Computed values

When ScGaI4 (C2/m) is calculated with r²SCAN+rVV10 shifted to the HSE06 gap, the calculated E_onset − Eg is 0.81 eV, the photon energy hν at the 10 per micron onset of direct absorption is 2.31 eV, the coefficient of direct absorption for 589 nm light is 3.4 per μm and the ideal solar cell efficiency for a 0.5 μm thick absorber with direct absorption only is 12.7 %. We ran r²SCAN shifted to the HSE06 gap + SOC on ZnInGaTe4 (I-4) and found that its calculated E_onset − Eg is 0.13 eV, its photon energy hν at the 10 per micron onset of direct absorption is 2.37 eV, its coefficient of direct absorption for 589 nm light is 3.7 per μm and its ideal solar cell efficiency for a 0.5 μm thick absorber with direct absorption only is 26.6 %. When magnesium arsenide (Mg3As2) (R-3c) is calculated with r²SCAN shifted to the HSE06 gap, the calculated E_onset − Eg is 0.51 eV, the photon energy hν at the 10 per micron onset of direct absorption is 2.77 eV, the coefficient of direct absorption for 589 nm light is 1.7 per μm and the ideal solar cell efficiency for a 0.5 μm thick absorber with direct absorption only is 18.1 %. We ran r²SCAN shifted to the HSE06 gap on anti-Ruddlesden–Popper Ca4As2O and found that its calculated E_onset − Eg is 0.26 eV, its photon energy hν at the 10 per micron onset of direct absorption is 2.92 eV, its coefficient of direct absorption for 589 nm light is 0.00 per μm and its ideal solar cell efficiency for a 0.5 μm thick absorber with direct absorption only is 15.5 %. When Sc2Si9B36C (Cm) is calculated with r²SCAN shifted to the HSE06 gap, the calculated E_onset − Eg is 0.27 eV, the photon energy hν at the 10 per micron onset of direct absorption is 2.34 eV, the coefficient of direct absorption for 589 nm light is 6.6 per μm and the ideal solar cell efficiency for a 0.5 μm thick absorber with direct absorption only is 22.4 %. When PbCH5SBr3 (Pm) is calculated with r²SCAN shifted to the HSE06 gap + SOC, the calculated E_onset − Eg is 0.19 eV, the photon energy hν at the 10 per micron onset of direct absorption is 2.60 eV, the coefficient of direct absorption for 589 nm light is 4.5 per μm and the ideal solar cell efficiency for a 0.5 μm thick absorber with direct absorption only is 27.6 %. We ran r²SCAN+U+rVV10 shifted to the HSE06 gap on TlAuVCl6 (P1) and found that its calculated E_onset − Eg is 0.14 eV, its photon energy hν at the 10 per micron onset of direct absorption is 1.86 eV, its coefficient of direct absorption for 589 nm light is 8.8 per μm and its ideal solar cell efficiency for a 0.5 μm thick absorber with direct absorption only is 24.4 %. We ran r²SCAN shifted to the HSE06 gap on Ba2CuO3 (Immm) and found that its calculated E_onset − Eg is 0.56 eV, its photon energy hν at the 10 per micron onset of direct absorption is 3.08 eV, its coefficient of direct absorption for 589 nm light is 0.00 per μm and its ideal solar cell efficiency for a 0.5 μm thick absorber with direct absorption only is 2.9 %. We ran r²SCAN shifted to the HSE06 gap on CaPd2F8 (C2/m) and found that its calculated E_onset − Eg is 0.03 eV, its photon energy hν at the 10 per micron onset of direct absorption is 3.26 eV, its coefficient of direct absorption for 589 nm light is 0.00 per μm and its ideal solar cell efficiency for a 0.5 μm thick absorber with direct absorption only is 2.5 %. When SrPdVO5 (P-1) is calculated with r²SCAN shifted to the HSE06 gap, the calculated E_onset − Eg is 0.04 eV, the photon energy hν at the 10 per micron onset of direct absorption is 1.87 eV and the ideal solar cell efficiency for a 0.5 μm thick absorber with direct absorption only is 25.1 %. When Na3Ce2NpN6 (C2/m) is calculated with r²SCAN shifted to the HSE06 gap, the calculated E_onset − Eg is 0.34 eV, the photon energy hν at the 10 per micron onset of direct absorption is 3.05 eV, the coefficient of direct absorption for 589 nm light is 0.00 per μm and the ideal solar cell efficiency for a 0.5 μm thick absorber with direct absorption only is 7.7 %. When TlBaUSe4 (I4mm) is calculated with r²SCAN+rVV10 shifted to the HSE06 gap, the calculated E_onset − Eg is 0.18 eV, the photon energy hν at the 10 per micron onset of direct absorption is 2.11 eV, the coefficient of direct absorption for 589 nm light is 10 per μm and the ideal solar cell efficiency for a 0.5 μm thick absorber with direct absorption only is 24.3 %. When Ca2TiWO6 (P2_1/c) is calculated with r²SCAN+U shifted to the HSE06 gap, the calculated E_onset − Eg is 0.64 eV, the photon energy hν at the 10 per micron onset of direct absorption is 1.35 eV and the ideal solar cell efficiency for a 0.5 μm thick absorber with direct absorption only is 10.5 %. When LuBi2O4I (P4/mmm) is calculated with r²SCAN shifted to the HSE06 gap + SOC, the calculated E_onset − Eg is 0.35 eV, the photon energy hν at the 10 per micron onset of direct absorption is 3.09 eV, the coefficient of direct absorption for 589 nm light is 0.73 per μm and the ideal solar cell efficiency for a 0.5 μm thick absorber with direct absorption only is 15.7 %. When C12H7NO3 (P-1) is calculated with r²SCAN+rVV10 shifted to the HSE06 gap, the calculated E_onset − Eg is 0.09 eV, the photon energy hν at the 10 per micron onset of direct absorption is 3.10 eV, the coefficient of direct absorption for 589 nm light is 0.00 per μm and the ideal solar cell efficiency for a 0.5 μm thick absorber with direct absorption only is 4.9 %. When Ce3CmV4O16 (C222) is calculated with r²SCAN+U shifted to the HSE06 gap, the calculated E_onset − Eg is 0.00 eV, the photon energy hν at the 10 per micron onset of direct absorption is 5.31 eV, the coefficient of direct absorption for 589 nm light is 3.3 per μm and the ideal solar cell efficiency for a 0.5 μm thick absorber with direct absorption only is 21.3 %. When AgPt(SO4)2 (C2/m) is calculated with r²SCAN shifted to the HSE06 gap, the calculated E_onset − Eg is 0.22 eV, the photon energy hν at the 10 per micron onset of direct absorption is 2.72 eV, the coefficient of direct absorption for 589 nm light is 0.00 per μm and the ideal solar cell efficiency for a 0.5 μm thick absorber with direct absorption only is 8.3 %. When Tl2BaTe2 (R-3m) is calculated with r²SCAN+rVV10 shifted to the HSE06 gap, the calculated E_onset − Eg is 0.67 eV, the photon energy hν at the 10 per micron onset of direct absorption is 2.72 eV, the coefficient of direct absorption for 589 nm light is 0.00 per μm and the ideal solar cell efficiency for a 0.5 μm thick absorber with direct absorption only is 9.5 %. When K2Sc2ZrTe6 (C2/m) is calculated with r²SCAN+rVV10 shifted to the HSE06 gap, the calculated E_onset − Eg is 0.55 eV, the photon energy hν at the 10 per micron onset of direct absorption is 1.65 eV, the coefficient of direct absorption for 589 nm light is 17 per μm and the ideal solar cell efficiency for a 0.5 μm thick absorber with direct absorption only is 17.5 %. When GaPaMoO6 (P4_2nm) is calculated with r²SCAN shifted to the HSE06 gap, the calculated E_onset − Eg is 0.01 eV, the photon energy hν at the 10 per micron onset of direct absorption is 1.83 eV, the coefficient of direct absorption for 589 nm light is 19 per μm and the ideal solar cell efficiency for a 0.5 μm thick absorber with direct absorption only is 28.5 %. When Na2PbNpCl8 (P2/m) is calculated with r²SCAN+rVV10 shifted to the HSE06 gap, the calculated E_onset − Eg is 0.09 eV, the photon energy hν at the 10 per micron onset of direct absorption is 3.89 eV, the coefficient of direct absorption for 589 nm light is 0.00 per μm and the ideal solar cell efficiency for a 0.5 μm thick absorber with direct absorption only is 11.4 %. When K2TlRhBr6 (R-3) is calculated with r²SCAN+rVV10 shifted to the HSE06 gap, the calculated E_onset − Eg is 0.00 eV, the photon energy hν at the 10 per micron onset of direct absorption is 2.39 eV, the coefficient of direct absorption for 589 nm light is 0.00 per μm and the ideal solar cell efficiency for a 0.5 μm thick absorber with direct absorption only is 15.9 %. We ran r²SCAN+rVV10 shifted to the HSE06 gap on Rb5AuO2S (P4/mmm) and found that its calculated E_onset − Eg is 0.56 eV, its photon energy hν at the 10 per micron onset of direct absorption is 3.86 eV, its coefficient of direct absorption for 589 nm light is 0.00 per μm and its ideal solar cell efficiency for a 0.5 μm thick absorber with direct absorption only is 3.0 %. We ran r²SCAN+rVV10 shifted to the HSE06 gap on Sr2PrPaBi4 (P2/m) (remark: 4f levels left out) and found that its calculated E_onset − Eg is 0.08 eV, its photon energy hν at the 10 per micron onset of direct absorption is 1.01 eV, its coefficient of direct absorption for 589 nm light is 44 per μm and its ideal solar cell efficiency for a 0.5 μm thick absorber with direct absorption only is 7.3 %. We ran r²SCAN shifted to the HSE06 gap on BiRhO3 (Pnma) and found that its calculated E_onset − Eg is 0.27 eV, its photon energy hν at the 10 per micron onset of direct absorption is 2.21 eV, its coefficient of direct absorption for 589 nm light is 5.5 per μm and its ideal solar cell efficiency for a 0.5 μm thick absorber with direct absorption only is 19.1 %. When AcPuN2Br (P2_1/m) is calculated with r²SCAN shifted to the HSE06 gap, the calculated E_onset − Eg is 0.00 eV, the photon energy hν at the 10 per micron onset of direct absorption is 1.90 eV and the ideal solar cell efficiency for a 0.5 μm thick absorber with direct absorption only is 25.2 %. When CaGeBr (R-3m) is calculated with r²SCAN+rVV10 shifted to the HSE06 gap, the calculated E_onset − Eg is 0.82 eV, the photon energy hν at the 10 per micron onset of direct absorption is 1.96 eV, the coefficient of direct absorption for 589 nm light is 13 per μm and the ideal solar cell efficiency for a 0.5 μm thick absorber with direct absorption only is 13.9 %. When MoO(P2O7) (C2/m) is calculated with r²SCAN+rVV10 shifted to the HSE06 gap, the calculated E_onset − Eg is 0.47 eV, the photon energy hν at the 10 per micron onset of direct absorption is 3.56 eV, the coefficient of direct absorption for 589 nm light is 0.00 per μm and the ideal solar cell efficiency for a 0.5 μm thick absorber with direct absorption only is 3.7 %. We ran r²SCAN+rVV10 shifted to the HSE06 gap on Sn3TeSeS (P2_1/m) and found that its calculated E_onset − Eg is 0.62 eV, its photon energy hν at the 10 per micron onset of direct absorption is 1.75 eV, its coefficient of direct absorption for 589 nm light is 30 per μm and its ideal solar cell efficiency for a 0.5 μm thick absorber with direct absorption only is 10.9 %. When RuOsTe4 (P2/m) is calculated with r²SCAN shifted to the HSE06 gap, the calculated E_onset − Eg is 0.70 eV, the photon energy hν at the 10 per micron onset of direct absorption is 1.86 eV, the coefficient of direct absorption for 589 nm light is 19 per μm and the ideal solar cell efficiency for a 0.5 μm thick absorber with direct absorption only is 15.3 %. When defect chalcopyrite zinc gallium telluride is calculated with r²SCAN+rVV10 shifted to the HSE06 gap, the calculated E_onset − Eg is 0.28 eV, the photon energy hν at the 10 per micron onset of direct absorption is 2.65 eV, the coefficient of direct absorption for 589 nm light is 1.3 per μm and the ideal solar cell efficiency for a 0.5 μm thick absorber with direct absorption only is 17.5 %. When CuMn5O12 (C2/m) is calculated with r²SCAN+U+rVV10 shifted to the HSE06 gap, the calculated E_onset − Eg is 0.40 eV, the photon energy hν at the 10 per micron onset of direct absorption is 2.44 eV, the coefficient of direct absorption for 589 nm light is 0.00 per μm and the ideal solar cell efficiency for a 0.5 μm thick absorber with direct absorption only is 14.4 %.